[ωB97M-V/SMD//B3LYP-D4 with no outer waters] aqueous [Co(SO4)2(H2O)4]⁻, octahedral, singlet, ligand bound by 2 sulfuryl O; ligand, in any protonation state: sulfate: HOMO energy = -10.273 eV, LUMO energy (may be a diffuse state) = -0.634 eV, continuum solvation energy = -347.4 kJ/mol, dipole moment (about the center of mass) = 0.02 D
[ωB97M-V/SMD//B3LYP-D4 with no outer waters] [TiCl2(OH)(H2O)3] in water, S = 1/2 state in an octahedral environment: HOMO energy = -8.154 eV, LUMO energy (may be a diffuse state) = 0.504 eV, continuum solvation energy = -139.2 kJ/mol, dipole moment = 8.20 D
[ωB97M-V/SMD//B3LYP-D4 with no outer waters] aqueous [Pb(C3H4N2)2(H2O)2]²⁺, distorted seesaw, singlet, ligand bound by 2 ring N, protonated at ring N ×2; ligand, in any protonation state: imidazole: HOMO energy = -9.312 eV, LUMO energy (may be a diffuse state) = 0.662 eV, continuum solvation energy = -784.3 kJ/mol, dipole moment (about the center of mass) = 5.96 D
[ωB97M-V/SMD//B3LYP-D4 with no outer waters] aqueous species AsO2(HPO4)(OH)²⁻, tetrahedral, singlet, ligand bound by 1 phosphoryl O, protonated at phosphoryl O; ligand, in any protonation state: phosphate: HOMO energy = -10.158 eV, LUMO energy (may be a diffuse state) = 0.790 eV, continuum solvation energy = -803.2 kJ/mol, dipole moment (about the center of mass) = 4.12 D
[ωB97M-V/SMD//B3LYP-D4 with no outer waters] aqueous-phase [Co(C2HO4)(H2O)5]2+, octahedral, singlet, ligand bound by 1 carboxyl O, protonated at carboxyl O; ligand, in any protonation state: oxalate: HOMO energy = -11.112 eV, LUMO energy (may be a diffuse state) = -1.263 eV, continuum solvation energy = -1028.3 kJ/mol, dipole moment (about the center of mass) = 21.99 D
[ωB97M-V/SMD//B3LYP-D4 with no outer waters] aqueous [Cu(C5HF6O2)(H2O)4]⁺, octahedral, doublet, ligand bound by 2 carbonyl O; ligand, in any protonation state: hexafluoroacetylacetonate: HOMO energy = -9.733 eV, LUMO energy (may be a diffuse state) = -0.890 eV, continuum solvation energy = -306.3 kJ/mol, dipole moment (about the center of mass) = 16.03 D
[ωB97M-V/SMD//B3LYP-D4 with no outer waters] [Fe(CH2N5)(CH3N5)(OH)2(H2O)2] in water, octahedral, sextet, ligand bound by 2 ring N, protonated at ring N; ligand, in any protonation state: 5-aminotetrazolate: HOMO energy = -8.671 eV, LUMO energy (may be a diffuse state) = -0.616 eV, continuum solvation energy = -203.5 kJ/mol, dipole moment = 17.46 D
[ωB97M-V/SMD//B3LYP-D4 with no outer waters] Cr(C6H4O2)2(H2O)2⁻ (aq), octahedral, quartet, ligand bound by 4 phenolic O; ligand, in any protonation state: catecholate: HOMO energy = -7.189 eV, LUMO energy (may be a diffuse state) = 0.722 eV, continuum solvation energy = -321.2 kJ/mol, dipole moment (about the center of mass) = 9.64 D